Simulation summary

crystal; symmetry; system; functional; result
Ga2ZnSTe2Se; #1; -; DFT (PBEsol); electron band mass 0.21 mₑ
fluorite-type nickel disilicide; -; under biaxial strain of -2.25% in the (110) plane; PBEsol+DMFT; "largest long-lived d-shell local moment in the paramagnetic state 0.028 μ_B; instantaneous d-shell moment (maximum over sites) 0.970 μ_B; mass enhancement m*/m 1.057"
Mg3MoP4; Pmn21; -; PBEsol+DMFT; "largest long-lived d-shell local moment in the paramagnetic state 0.071 μ_B; instantaneous d-shell moment (maximum over sites) 1.751 μ_B"
Cd4Zn2SeTe5; #156; under biaxial strain of +3% in the (0001) plane; HSE06 hybrid DFT; frequency of the lowest Γ-point optical mode (negative values denote imaginary frequencies) 21.98 cm^-1